YWO4 (space group Cmmm), -3% equibiaxial strain in (001) | DFT (PBEsol) | lowest zone-centre optic mode frequency (negative when imaginary) -74.06 1/cm
InGa4AsBi4 (space group R3m) | PET-OMat-S (machine-learned potential) | lowest zone-centre optic mode frequency (negative when imaginary) 16.09 1/cm
LuAuF6 (space group R-3), at the lattice parameters of YAuF6 | SevenNet-l3i5 (machine-learned potential) (remark: doubtful: it relaxed to a cell whose proportions differ from the given one's by over 8%) | lowest zone-centre optic mode frequency (negative when imaginary) -96.07 1/cm
BI3 (space group P6_3/m), under 6 GPa pressure | vdW-DF-C09 | lowest zone-centre optic mode frequency (negative when imaginary) 54.14 1/cm
Ta2PtPd (space group Cmmm), +1.5% equibiaxial strain in (001) | hybrid DFT (HSE06) | lowest zone-centre optic mode frequency (negative when imaginary) 53.32 1/cm
SrS2 (space group I4/mcm), under 3 GPa pressure | DFT (r2SCAN) | lowest zone-centre optic mode frequency (negative when imaginary) 82.61 1/cm | directionally averaged lattice thermal conductivity κL at 300 K 6.539 W/m·K | lattice thermal conductivity perpendicular to the c axis at 300 K 6.592 W/m·K | phonon thermal conductivity along the c-axis at 300 K 6.434 W/m·K | average lattice thermal conductivity of the isotopically pure crystal at 300 K 6.591 W/m·K
Ca2CuO3 (space group Immm), +1.5% strain along the [001] axis, no transverse cell relaxation | DFT (r2SCAN) | lowest zone-centre optic mode frequency (negative when imaginary) 161.8 1/cm
Cd3Zn4Te7 (space group R3m) | DFT (r2SCAN) | lowest zone-centre optic mode frequency (negative when imaginary) 18.59 1/cm